First-principles data

We ran r2SCAN+U on the (211) surface of Ba$_5$Y$_8$Mn$_4$O$_{21}$ in #87 (remark: may be polar) and found that its surface energy is 1.2 J/m². We ran hybrid DFT (HSE06) on In$_3$AsS$_2$ in #71 and found that its computed band gap is 0.0 eV. When LaBS$_3$ in #33 is calculated with Boltzmann equation in r2SCAN, the share of the lattice thermal conductivity that is tunnelling between modes at 300 K by the Boltzmann equation in r2SCAN is 11.00 %, the ratio of the best direction's lattice thermal conductivity to the worst's at 300 K by the Boltzmann equation in r2SCAN is 1.88, the lattice thermal conductivity in its worst direction at 300 K by the Boltzmann equation in r2SCAN is 1.14 W/(m K), the mean width of the phonons, as a share of their frequency, at 300 K by the Boltzmann equation in r2SCAN is 2.30 % and the mean lattice thermal conductivity in r2SCAN at 300 K is 1.64 W/(m K). We ran DFT (r2SCAN) on the (110) surface of CrAl3 in Pm-3m and found that its work function is 4.4 eV.